DFT results

We ran r²SCAN on triclinic Sr3CaPb2Sn2O12 (No. 1) and found that its mean electronic relative permittivity is 4.769 and its long-wavelength refractive index (mean over directions) is 2.184. When monoclinic NaAuF4 (No. 12) is calculated with r²SCAN, the mean electronic relative permittivity is 2.311 and the long-wavelength refractive index (mean over directions) is 1.520.